Q: What does r2SCAN+rVV10 give for Bi$_4$O$_{11}$V$_2$ [P1]?
A: The formation energy is -1.83 eV per atom.

Q: What does r2SCAN meta-GGA give for SnTi$_4$Zn [Pmmn]?
A: The formation energy is -0.21 eV per atom.

Q: What does r2SCAN+U give for MnO$_6$SnTe [P321]?
A: The formation energy is -1.69 eV per atom.

Q: What does r2SCAN+rVV10 give for Br$_6$Pb$_4$Te [Cm]?
A: The formation energy is -0.93 eV per atom.

When SrSiO3 (C2/c) is measured, the formation enthalpy is -1633.9 kJ/mol (298 K).
Q: What does r2SCAN meta-GGA give for strontium metasilicate (SrSiO$_3$) [Pna2$_1$]?
A: The formation energy is -3.20 eV per atom.

Task: estimate the r2SCAN meta-GGA result for O$_{12}$Sr$_4$Ti$_3$Y [Im$\bar{3}$m].
Answer: formation energy -3.29 eV per atom

Task: estimate the r2SCAN+rVV10 result for C10H10N4NiS4 [C2/c].
Answer: formation energy 0.02 eV per atom

Task: estimate the r2SCAN meta-GGA result for Ag$_2$AlZn$_8$ [C2/m].
Answer: formation energy 0.02 eV per atom

Q: What does r2SCAN+rVV10 give for Cl$_3$H$_2$IRb$_6$ [C2/m]?
A: The formation energy is -1.47 eV per atom.

Task: estimate the r2SCAN meta-GGA result for BrF$_2$Na [P6$_3$/mmc].
Answer: formation energy -1.78 eV per atom

Q: What does r2SCAN+rVV10 give for C$_{22}$H$_{32}$S$_4$ [P$\bar{1}$]?
A: The formation energy is -0.07 eV per atom.

Q: What does r2SCAN meta-GGA give for RhSn$_4$ [Ccce]?
A: The formation energy is -0.20 eV per atom.